Calculated properties

Co<sub>13</sub>Ga<sub>3</sub> in Amm2, No. 38 | r²SCAN | shear modulus 79 GPa | Young's modulus 208 GPa
LaCo4Ge6 in I-42m | r²SCAN | shear modulus 66 GPa | Young's modulus 170 GPa
Cr<sub>2</sub>O<sub>6</sub>U in P4<sub>2</sub>/mnm, No. 136 | r2SCAN+U | shear modulus 85 GPa | Young's modulus 222 GPa
NaO<sub>12</sub>Ru<sub>3</sub>Sr<sub>4</sub> in P2<sub>1</sub>/c, No. 14 | r²SCAN | shear modulus 67 GPa | Young's modulus 173 GPa
BCoFe in Fmmm, No. 69 | r²SCAN | shear modulus 148 GPa | Young's modulus 375 GPa
CdK<sub>2</sub>Sb<sub>2</sub>Sr in Pmc2<sub>1</sub>, No. 26 | r2SCAN+rVV10 | shear modulus 16 GPa | Young's modulus 41 GPa
BCoMn in Fmmm, No. 69 | r²SCAN | shear modulus 143 GPa | Young's modulus 346 GPa
tetragonal AsCuMn | r2SCAN+rVV10 | shear modulus 23 GPa | Young's modulus 64 GPa
LiNbCo2B8 in Amm2 | r²SCAN | shear modulus 165 GPa | Young's modulus 404 GPa
As<sub>2</sub>Ba<sub>2</sub>Mn<sub>2</sub>Te<sub>5</sub>Zn<sub>4</sub> in I-4m2, No. 119 | r2SCAN+rVV10 | shear modulus 21 GPa | Young's modulus 54 GPa
Co<sub>12</sub>H<sub>7</sub>Rh<sub>13</sub> in R-3m, No. 166 | r²SCAN | shear modulus 98 GPa | Young's modulus 257 GPa
LiN<sub>2</sub>OYZr in P3m1, No. 156 | r2SCAN+rVV10 | shear modulus 52 GPa | Young's modulus 136 GPa
GeMnTi in P-62m, No. 189 | r²SCAN | shear modulus 76 GPa | Young's modulus 186 GPa
AsSb in Pnma, No. 62 | r²SCAN | shear modulus 15 GPa | Young's modulus 38 GPa
Fe<sub>4</sub>Pt in R-3m, No. 166 | r²SCAN | shear modulus 80 GPa | Young's modulus 210 GPa
Bi2Pd2O2Te in I4mm | r2SCAN+rVV10 | shear modulus 36 GPa | Young's modulus 95 GPa
B<sub>2</sub>Fe<sub>5</sub>S in I4/mcm, No. 140 | r²SCAN | shear modulus 94 GPa | Young's modulus 238 GPa
Ca6Ti5VN12 in Pmm2 | r²SCAN | shear modulus 59 GPa | Young's modulus 153 GPa
Be3N2 in Ia-3d | r²SCAN | shear modulus 97 GPa | Young's modulus 254 GPa
As<sub>4</sub>CdTh<sub>5</sub> in R-3m, No. 166 | r2SCAN+rVV10 | shear modulus 42 GPa | Young's modulus 109 GPa
B<sub>4</sub>MgW in P6/mmm, No. 191 | r²SCAN | shear modulus 198 GPa | Young's modulus 457 GPa
Rb2TiNbSe4 in P3m1 | r2SCAN+rVV10 | shear modulus 36 GPa | Young's modulus 88 GPa
CuPdRb<sub>4</sub>S<sub>4</sub> in C2/m, No. 12 | r2SCAN+rVV10 | shear modulus 17 GPa | Young's modulus 44 GPa
SrCO3 in P63/m | r²SCAN | shear modulus 12 GPa | Young's modulus 29 GPa; vs observed: SrCO3 (strontianite (aragonite type), Pnma): shear modulus = 32 GPa (single crystal, 298 K, aggregate from single-crystal stiffnesses, Brillouin spectroscopy)